First-principles data

KAuSe2 [P4/mbm] by DD-PBE0 => calculated band gap 1.7 eV
CuAsSe [Pnma, #62], (100) facet, thickness t = 5.8 Å by r2SCAN+SOC => ionization energy 4.5 eV
intermetallic PtAgCu2 [R-3m, #166] by PET-OMat-S (machine-learned potential) => bulk modulus 147 GPa
MnFe2Ga [Fm-3m] by DFT (PBEsol) (remark: not the ground state) => lattice constant a 5.612 Å, density 8.880 g/cm³, mean distance to the nearest neighbour 2.430 Å, shortest distance between two atoms 2.430 Å
HfZrCN [P3m1, #156] by r2SCAN meta-GGA => lattice constant a 3.269 Å, lattice constant c 16.01 Å
fluorite-type PtSn2 [Fm-3m, #225], Sb-for-Pt substitution, 1 out of 8 by HSE06 hybrid DFT (remark: doubtful: it includes the strain energy of another functional's geometry) => substitution energy 3.4 eV
HfTi3Rh4Si4 (hafnium titanium rhodium silicide) [Pm, #6] by DFT (PBEsol) => volume 14 Å³/atom
arsenopyrite-type RhP2 by PBEsol+DMFT => largest lasting moment of a d shell in the paramagnet 0.000 μB, largest instantaneous moment of a d shell 1.199 μB
stannite Cu2HgSnTe4, Mo-for-Hg substitution, 1 out of 4 by HSE06 hybrid DFT (remark: doubtful) => net spin moment of the cell 2 μB
Na2Cu3Ge4O12 [P-1] by HSE06 hybrid DFT (remark: not the ground state) => largest spin moment on one atom 0.758 μB
face-centered cubic Ir, (311) facet, thickness t = 10.4 Å by DFT-LDA => density of states within about 0.2 eV of the Fermi level 1.143 states/eV per atom
Ba2F5 (barium fluoride) [Ibam, #72] by DFT-LDA (remark: doubtful: it includes the strain energy of another functional's geometry) => energy of formation -3.5 eV/atom
ZnAlGaSe2S2 [P222, #16] by MS1 => energy of formation -0.8 eV/atom
Ti5Ru4Cu [P4/m] by DFT (PBEsol) => density of states within about 0.2 eV of the Fermi level 0.701 states/eV per atom, shear modulus (Hill average) 85.88 GPa, Young's modulus (Hill average) 227.0 GPa, elastic constant C11 320.2 GPa, elastic constant C12 165.5 GPa, elastic constant C13 139.7 GPa
In5AlN5As [P1, #1], neutral missing In atom (site 3 of 5), 24-site supercell, all Δμ = 0 relative to the elemental phases by HSE06 hybrid DFT (remark: doubtful: it includes the strain energy of another functional's geometry) => defect formation energy 5.6 eV
intermetallic IrRhNi2Al4 [P4/mmm, #123], (110) facet, thickness t = 4.1 Å by DFT-LDA (remark: doubtful: it includes the strain energy of another functional's geometry) => surface energy 2.3 J/m2